Computed values

rhombohedral BaV₂As₂O₁₁ (#166) by DFT-PBEsol -> formation energy -2.0 eV/atom
Cd2AsI (I-42d) by HISS (remark: doubtful) -> hole mass (harmonic mean over directions) 0.330 m_e
tetragonal Mg₃ScAg₄ (#123) by hybrid DFT (HSE06) -> formation energy -0.2 eV/atom
monoclinic Ti₂PtSi₂ (#12) by PET-MAD-S 1.6 (machine-learned potential) -> highest zone-centre vibration of the computed cell 498.8 cm⁻¹
rhombohedral K₅AuAs₂ (#166) by DFT-PBEsol (remark: doubtful) -> mean electronic relative permittivity 6.642, long-wavelength refractive index (mean over directions) 2.577
tetragonal KRb₃Sr₄Bi₄ (#107), ε_biax = +3.6% in the (001) plane by DFT (r2SCAN) -> volume 49 Å³/atom
IrCu3 (I4/mmm) by PET-MAD-S 1.6 (machine-learned potential) -> formation energy 0.1 eV/atom
orthorhombic PtSiS (#29), external pressure of 10 GPa by r²SCAN-L -> volume 16 Å³/atom
tetragonal Ti₄WPd₃ (#123) by DFT-PBEsol (remark: without LO-TO splitting) -> highest zone-center phonon frequency 303 cm-1
CrNi5 (Cmmm) by hybrid DFT (HSE06) (remark: doubtful) -> volume 12 Å³/atom
cubic InP (#216), [001]–[110] shear strain: +1.8% by vdW-DF-cx -> lowest optical phonon at the zone centre (negative if imaginary) 296.6 cm⁻¹
Sr2AlNbO6 (Fm-3m), +0.8% uniaxial strain along [110] by r²SCAN+D3(BJ)-ATM -> computed band gap 3.5 eV
tetragonal Fe₂CuAl₃ (#123), +0.75% strain applied along the [110] axis by DFT (LDA) -> net magnetic moment 0.0 μB/atom
monoclinic Ti₂Pt₃ (#12) by vdW-DF3-opt1 -> computed band gap 0.0 eV
tetragonal NaCd₂GaO₄ (#121) by DFT (r2SCAN) -> formation energy -1.6 eV/atom
tetragonal MgZnO₂ (#115) by PET-OMAD-S (machine-learned potential) -> shear modulus (Hill average) 42.19 GPa, Young's modulus (Hill average) 114.1 GPa, highest zone-centre vibration of the computed cell 530.2 cm⁻¹, Poisson's ratio (Hill average) 0.352, longitudinal speed of sound in a polycrystal 6.595 km/s, transverse speed of sound in a polycrystal 3.148 km/s
Sr2ZrTiO6 (C2/m), +0.8% biaxial strain in the (001) plane by rigid-ion Morse (force field) -> volume 13 Å³/atom
kesterite Ag₂ZnGeS₄ (#82) by PET-OMat-S (machine-learned potential) -> mean lattice thermal conductivity at 300 K 0.996 W/(m K), lattice thermal conductivity across the c axis at 300 K 1.019 W/(m K), lattice thermal conductivity along the c axis at 300 K 0.948 W/(m K), mean lattice thermal conductivity at 300 K with a single isotope of each element 1.000 W/(m K)
hexagonal Mo₂Ru₃Ni (#187) by HSEsol -> density of states within about 0.2 eV of the Fermi level 0.577 states/eV per atom, spin polarisation near the Fermi level 0.66 %, largest spin moment on one atom 0.937 μB
cubic ZrRh₂Cu (#225) by DFT (LDA) -> formation energy -0.5 eV/atom
tetragonal In₅PAs₄ (#119), ε_biax = +2.4% in the (001) plane by SOGGA11 -> computed band gap 0.0 eV
LiIrS2 (P-3m1) by hybrid DFT (HSE06) -> computed smallest direct gap 2.414 eV, hole mass (harmonic mean over directions) 0.810 m_e
hexagonal Ti₆Si₂C (#189) by GAM -> density of states within about 0.2 eV of the Fermi level 0.398 states/eV per atom
SrLaPt2P2 (P-3m1) by PBEsol+SOC -> density of states within about 0.2 eV of the Fermi level 0.245 states/eV per atom
tetragonal YGe₂TaO₈ (#119) by DFT (r2SCAN) -> volume 12 Å³/atom
tetragonal Cu₂STe (#115) by DFT-PBEsol (remark: without LO-TO splitting) -> highest zone-center phonon frequency 344 cm-1
tetragonal CsZnTlF₄ (#107), +3% strain applied along the [001] axis by DFT (LDA) -> energy relative to the unstrained cell 1.863 meV/atom, uniaxial stress, positive in tension 1.133 GPa
WC-type TaAs by DFT-PBEsol -> density of states within about 0.2 eV of the Fermi level 0.142 states/eV per atom, shear modulus (Hill average) 114.6 GPa, Young's modulus (Hill average) 285.9 GPa, elastic constant C11 264.3 GPa, elastic constant C12 109.3 GPa, elastic constant C13 156.4 GPa
tetragonal CaIr₂Al₃ (#123) by rev-vdW-DF2 -> lowest optical phonon at the zone centre (negative if imaginary) 77.95 cm⁻¹
CaIrRh (Imma) by hybrid DFT (HSE06) -> computed band gap 0.0 eV
tetragonal NaAgAl₂S₄ (#82) by r²SCAN+rVV10 -> volume 22 Å³/atom
rhombohedral Nb₃WO₈ (#160) by r²SCAN+D3(BJ) (remark: doubtful: the cell and its end members may not have kept one structure) -> energy of mixing from NbO2 and WO2 in the R3m structure 7.083 meV/atom